DFT results

When an antiparallel HfSe2 homobilayer with an interlayer registry midway between AbC AcB and AbC BaC (stacking order: bottom → top, anions: uppercase, applied field: D/ε0 out of plane, positive direction: up, geometry: fixed) is calculated with rev-vdW-DF2 (remark: not checked against measurements), the energy relative to AbC AcB stacking in an applied field of -2 V/nm is 11.92 meV per unit cell, the energy relative to AbC AcB stacking in an applied field of -1 V/nm is 12.53 meV per unit cell, the energy relative to AbC AcB stacking in an applied field of -0.4 V/nm is 12.87 meV per unit cell, the energy relative to AbC AcB stacking in an applied field of 0 V/nm is 13.09 meV per unit cell, the energy relative to AbC AcB stacking in an applied field of 0.4 V/nm is 13.30 meV per unit cell and the energy relative to AbC AcB stacking in an applied field of 1 V/nm is 13.60 meV per unit cell.